Computed values

amorphous phase of In-Ga-Zn-O with 5:1:6 cation stoichiometry, O atom (bonded to 4 In; 2.67 Å from the defect) at an O vacancy holding two H (charge +2; as one H on metal and a hydroxyl; the missing O was bonded to 3 In; nearest metals In at 2.0 Å, In at 2.3 Å, In at 2.6 Å, In at 2.9 Å and In at 3.3 Å); LAK on r2SCAN geometries (remark: such values missed their lab check; a learned potential made the glass); ¹⁷O C_Q: 2.36 MHz
methyl-functionalized amorphous SiO2 (model of SiOCH) with 2.8 Si-CH3/nm² and 1.4 OH/nm², tris(dimethylamino)silane adsorbed, cell footprint 1.45 nm²; r2SCAN+rVV10 (remark: one patch of a glass that a learned potential made; the slab may have a lower form); shortest distance from the molecule's N to the surface's H: 1.65 Å; net molecular charge in the adsorbed state (Bader partitioning): 0.09 e
gas-phase dissociation BCl2(OEt)⁺ → BCl(OEt)⁺ + Cl; ωB97M-V//ωB97X-D3(BJ) (remark: not checked against measurements); dissociation energy D_0: 0.90 eV
rutile GeO2, Si_{Ge} defect, isotropic average, with 1e20 neutral defects per cm³; HSE06 (partly with r2SCAN force constants) + T-matrix and Boltzmann transport (remark: the same calculation in r2SCAN missed its lab check); reduction in lattice thermal conductivity at room temperature: 7.1 %; 1/κ_defective − 1/κ_pristine at room temperature: 1.5 m K/kW
clean Ru(0001) surface, reaction HfCp(NMe2)3 → C11H22HfN3* + H* (by C-H scission; HfCp(NMe2)3 = (cyclopentadienyl)tris(dimethylamido)hafnium) at a full inhibitor layer of 1,2,4-triazole (bound by triazole → C2H3N3*; 3.8 per nm²), 10 Pa gas pressure, 1.57 nm² cell; transition-state theory on optB88-vdW//r2SCAN+rVV10 (remark: not checked against measurements; assumes that the H is carried off; with estimated vibrations); log10(net TOF / s⁻¹) at 150 °C, without competing reactions: -7.8; log10(net TOF / s⁻¹) at 250 °C, without competing reactions: -7.7; log10(net TOF / s⁻¹) at 350 °C, without competing reactions: -7.5
substitutional Ga at the Al site 2.1 Å below the Al/Co-terminated CoAl(110) surface; rev-vdW-DF2 (remark: run without spin, though it may be magnetic); vertical offset of Ga above the highest atoms of the clean substrate: -2.13 Å; off-center displacement of Ga: 0.01 Å; Ga–Co NN distance: 2.38 Å; Ga–Al NN distance: 2.84 Å; Bader charge on Ga: 0.19 e; maximum relaxation distance of any host atom: 0.03 Å
superlattice of alternating (001) layers of anatase TiO2 and SnO2, 2 and 2 cation planes in turn, stress-free, space group Pmma, the ideal anatase cell's axes a ≤ b; DFT (LDA) (remark: the same calculation in PBEsol on the r2SCAN+rVV10 structure missed its lab check); high-frequency dielectric constant along a: 5.58; electronic dielectric constant ε∞ along b: 5.11; ε∞ (E ∥ c): 5.03
InGaZnO4 (No. 10), Ag_{Ga} defect, ordered cations, spin moment of 0 μB in the 0 charge state and 1 μB in the -1 charge state; DD-r2SCAN (remark: such values missed their lab check); reorganization energy in charge state 0, from the optimized geometry of charge state -1: 0.93 eV; Huang–Rhys factor on the q = 0 potential energy surface, starting from the q = -1 structure: 19; effective vibrational energy ħΩ of the charge 0 state along the 0/-1 configuration coordinate: 44 meV; reorganization energy in charge state -1, from the optimized geometry of charge state 0: 1.03 eV; Huang–Rhys factor on the q = -1 potential energy surface, starting from the q = 0 structure: 22; effective vibrational energy ħΩ of the charge -1 state along the 0/-1 configuration coordinate: 41 meV
MoO(OH)Br2 adsorbed on Si-terminated hexagonal MoSi2(10-11); rev-vdW-DF2; max. Mo-O bond length (adsorbate): 2.21 Å; O–H bond length in the adsorbate: 0.98 Å
e + CClI2 → Cl + CI2+ + 2e (dissociative ionization, gas phase); CCSD(T)//ωB97X-D3(BJ) (remark: not checked against measurements); thermochemical onset at 0 K: 11.13 eV
tungsten substituted on the hafnium site at the 180° domain wall on (010) in ferroelectric Pca2_1 HfO2, DW type: tetragonal pattern conserved with no polar-layer offset, charge: +2, defect position in nonpolar parent cell: (0, 0, 0), DW area per defect: 53 Å², DW motion: O stays in its cation tetrahedron; r2SCAN+rVV10 (remark: not checked against measurements); energy barrier for moving the defect-free domain wall over the same wall area: 0.264 eV
dicobalt hexacarbonyl tert-butylacetylene adsorbed on Si(100)-(2×1), with one H on each dimer atom, molecular adsorbate, areal density 0.42 nm⁻²; rev-vdW-DF2//r2SCAN+rVV10 (remark: not checked against measurements); adsorption energy (negative if bound): -0.57 eV
non-crystalline HfO2 with 6.7 surface OH groups per square nanometer, reaction O-H* + HfCp2Cl2 → O-Hf(C5H5)Cl2* + CpH (HfCp2Cl2 = dichlorobis(cyclopentadienyl)hafnium) at a full inhibitor layer of (dimethylamino)trimethylsilane (bound by SiMe3(NMe2) + H* → SiC3H9* + C2H7N; 2.5 per nm²), 10 Pa gas pressure, 1.19 nm² cell; transition-state theory on HSE06-D3(BJ)//r2SCAN+rVV10 (remark: not checked against measurements; from a constrained structure, not a true saddle; one patch of a glass that a learned potential made; with estimated vibrations); decadic logarithm of the rate coefficient in s⁻¹ for reaction out of the adsorbed state at 250 °C: -16.9
first transition state for cleavage of the Ge–Si bond in the SiGe cluster model GeH(OH)2-SiH3 by OH⁻ in aqueous solution, 3 further explicit waters, etchant at 1 mol/L, associative path; at this point: Ge-O forms and H transfer; ωB97M-V/SMD//B3LYP-D4; Ge–Si(leaving group) Wiberg bond index: 0.94; charge of the central Ge in Knizia's intrinsic atomic orbital scheme: 1.00 e; intrinsic atomic orbital (IAO) charge of the departing silicon: 0.41 e; Wiberg bond index of the forming Ge–O bond: 0.06
Bi single atom + V_Se(top) in free-standing 1H-MoSe2 monolayer; rev-vdW-DF2 on r2SCAN+rVV10 geometries (remark: not checked against measurements; the saddle is unconfirmed); energy barrier for penetration through the sheet from above, measured from the landing site: 6.75 eV; Eb(bottom→top) through the sheet, referenced to the landing site: 3.84 eV
gaseous PH3, name: phosphine; ωB97X-D3(BJ); P partial atomic charge (Hirshfeld): 0.01 e; Hirshfeld charge on each H atom: 0.00 e
the reaction AlH2(N(CH3)2)* → AlH(N(CH3)2)* + H* on Mo(110); RPBE//rev-vdW-DF2; Ea from the adsorbed reactant: 0.02 eV; Ea,app (from the gas-phase reactant): -1.96 eV
amorphous InGaO_x (In/Ga = 1/1), H atom (neighbours Ga at 1.65 Å (which has 3 O), In at 1.95 Å (5 O); nearest O at 2.52 and 2.61 Å) at an O vacancy holding two H (charge +2; as one H on metal and a hydroxyl; the missing O was bonded to 1 In and 2 Ga; nearest metals In at 2.0 Å, Ga at 2.2 Å, Ga at 2.2 Å, Ga at 3.2 Å and In at 3.3 Å); HSE06 on r2SCAN geometries (remark: such values missed their lab check, which had only other elements; a learned potential made the glass; the structure isn't a minimum in HSE06); C_Q(²H): 0.077 MHz; asymmetry parameter η of the electric field gradient tensor: 0.21
Zr(NEtMe)4 adsorbed on fluorinated β-Ga2O3(010), with 2.9 terminal F and 8.7 bridging F per nm², molecular adsorbate, areal density 0.49 nm⁻²; RPBE-D3//r2SCAN+rVV10 (remark: not checked against measurements; the surface is metastable, as it has a lower form; a bond of the surface opens); adsorption energy (negative if bound): -2.71 eV
amorphous phase of In-Ga-Zn-O with 3:1:1 cation stoichiometry, O atom (bonded to 2 In and 1 Ga; 3.82 Å from the defect) at interstitial H (charge +1; as a hydroxyl; nearest metals Ga at 2.5 Å, Zn at 2.6 Å, In at 2.7 Å, In at 2.9 Å and In at 3.1 Å); HSE06 on r2SCAN geometries (remark: such values missed their lab check; a learned potential made the glass; the sign means little, as η is near 1); ¹⁷O C_Q: 3.79 MHz
3C-SiC (F-43m) with Ga on 6.25% of the C sites (3.0×10²¹ cm⁻³), periodic array of neutral dopants, at the undoped r2SCAN lattice, no spin-orbit coupling; LAK on r2SCAN geometries (remark: not checked against measurements; its carriers are neither clearly free nor bound; the valence band edge is ill-defined); dopant-induced shift ΔE of the lowest-lying sublevel of the majority-spin valence-band edge: -0.559 eV; spectral weight (SW) of the lowest-energy majority-spin level arising from VBM splitting: 59 %; dopant-induced shift ΔE of the second-lowest sublevel of the majority-spin valence-band edge: 1.359 eV; spectral weight of the 2nd-lowest sublevel of the split VB edge for majority spin: 35 %
normal spinel MgAl2O4, Cl_{O} defect; r2SCAN with HSE06 band edges (remark: a further charge may be stable; this method missed its lab check); most positive stable charge state: 1 e; lowest stable charge state: 0.00 e
first intermediate in the aqueous cleavage of the Si-Si bond of SiH3-SiH3 (a cluster model of silicon) by water (helped by ethylenediamine), 3 further explicit waters, etchant at 1 mol/L, associative path; at this point: adduct; ωB97M-V/SMD//B3LYP-D4; Wiberg bond order between the central Si and the leaving Si: 0.96; charge of the central Si in Knizia's intrinsic atomic orbital scheme: 0.56 e; intrinsic atomic orbital (IAO) charge of the departing silicon: 0.30 e; Si-O Wiberg bond order (new bond): 0.36
Cu-doped Rh(111) (one substitutional dopant, site 4.3 Å below the surface); BEEF-vdW on rescaled rev-vdW-DF2 geometries (remark: the same calculation in rev-vdW-DF2 missed its lab check on pure metals); Cu-for-Rh substitution energy vs. solid copper and rhodium: 0.46 eV